Calculated properties

Formula, Symmetry, Case, Theory, Remark, Result
hexagonal Nb3AlC2, #194, -, linear response in r2SCAN, -, dimensionless e-ph coupling constant 0.40
monoclinic RbCO2N5, #9, -, DD-r2SCANH with spin-orbit coupling, -, Eg^dir − Eg (DD-r2SCANH) 0.00 eV
monoclinic Sc2SnTe4, #12, -, r2SCANh, -, calculated band gap Eg 0.51 eV
orthorhombic ZrMoGe, #62, -, LDA, -, spin-fluctuation repulsion μs 0.07
ScAsTe, Pnma, -, ensemble Monte Carlo (on r2SCAN's valleys corrected by HSE06), with couplings borrowed from higher states, electron drift velocity at 100 kV/cm 0.41 10⁷ cm/s
Sc2Zr5O13, R3, -, r²SCAN, -, ion-clamped dielectric constant 4.87; lowest optical phonon frequency at Γ 75 cm⁻¹; top of the phonon spectrum at Γ with the LO–TO correction applied 755 cm⁻¹; mean infrared-active phonon frequency 141 cm⁻¹
AgNiF5, C2/c, (201) surface, r2SCAN+U, -, surface energy per unit area 0.44 J/m²
trigonal RbInW2O8, #164, (0001) slab, r²SCAN, -, surface energy per unit area 0.23 J/m²
monoclinic indium vanadate, #12, element: H, HSE, -, average binding energy Eb of H inserted into the lattice voids 0.56 eV; volume expansion upon H insertion -0.1 %; calculated bandgap of the H-filled structure 3.09 eV
orthorhombic Ti8ON3, #65, (011) slab, r²SCAN, -, surface energy per unit area 2.35 J/m²
monoclinic AgMg2InSe4, #8, -, Boltzmann equation in r2SCAN, -, "relative coherence contribution to the lattice thermal conductivity at 300 K (r2SCAN) 8.13 %; κL,max/κL,min at 300 K (r2SCAN, BTE) 1.81; lowest principal lattice thermal conductivity at 300 K from the phonon Boltzmann equation with r2SCAN force constants 0.94 W/m·K; mean phonon Γ/ω (r2SCAN, 300 K) 3.9 %; isotropic average of the lattice thermal conductivity tensor at 300 K (Boltzmann transport, r2SCAN meta-GGA) 1.27 W/m·K"
monoclinic RbSm(CO3)2, #15, -, BSE on r2SCAN, -, O K-edge linear dichroism 3.19 Mb; redshift of the first oxygen K-edge peak from the conduction band onset by the Bethe-Salpeter equation 2.9 eV
rhombohedral AlSiS, #166, -, phonons at Γ and the response to a field (r2SCAN+rVV10), -, static dielectric constant εs (AMSET input) 8.4; effective polar phonon frequency in energy units 50 meV
monoclinic Ga2Ge2O7, #14, -, the Bethe-Salpeter equation (on r2SCAN's bands), -, BSE binding energy of the lowest singlet exciton 0.382 eV; lowest bright exciton oscillator strength for optimally polarised light 1.1 per nm³; first bright exciton's total oscillator strength 0.37 per nm³; energy difference ΔE between the first non-dark singlet state and the lowest singlet state 0.000 meV; energy separation from S1 to the first bright excitonic state 54 meV
Zr5GaSb3, P63/mcm, (10-10) surface, r²SCAN, -, surface energy per unit area 1.21 J/m²
tetragonal Ag2GaAlTe4, #82, -, "PBEsol, with HSE06's band energies", -, "relative contribution of acoustic phonons to the resistivity for conduction electrons, to the nearest 5 per cent 5 %; electron transport relaxation time τe 130 fs; μn from full matrix elements, maximum over axes 1700 cm²/(V s); absolute value of the Seebeck coefficient S at n = 10¹⁸ cm⁻³ (n-type, same model) 210 μV/K; m*_DOS (electrons, HSE06 bands) 0.12 mₑ; μe ⊥ c (tetragonal, trigonal or hexagonal) 1600 cm²/(V s)"